First-principles data

According to r2SCAN+rVV10, MgAu2F8 (P21/c) has an elongation of the equilibrium morphology of 1.132, an equilibrium morphology flatness of 1.39, a Wulff area fraction of the main facet family of 34 %, a Wulff-averaged surface energy of 0.49 J/m2, a formation energy of a 5-nanometer particle of -1.877 eV per atom and a particle sphericity from the Wulff construction of 0.90. At the r2SCAN level, TiPt8 (I4/mmm) shows an elongation of the equilibrium morphology of 1.11, an equilibrium morphology flatness of 1, a Wulff area fraction of the main facet family of 51.1 %, a Wulff-averaged surface energy of 1.94 J/m2, a formation energy of a 5-nanometer particle of -0.253 eV per atom and a particle sphericity from the Wulff construction of 0.94. According to r2SCAN, BaCu2Sb2 (P4/nmm) has an elongation of the equilibrium morphology of 1.06, an equilibrium morphology flatness of 1, a Wulff-averaged surface energy of 0.57 J/m2, a formation energy of a 5-nanometer particle of -0.438 eV per atom, a particle sphericity from the Wulff construction of 0.94 and a {001} Wulff area fraction of 1.1 %. At the r2SCAN level, Y7Ta3O18 (P-1) shows an elongation of the equilibrium morphology of 1.11, an equilibrium morphology flatness of 1.183, a Wulff area fraction of the main facet family of 30 %, a Wulff-averaged surface energy of 1.11 J/m2, a formation energy of a 5-nanometer particle of -3.529 eV per atom and a particle sphericity from the Wulff construction of 0.86.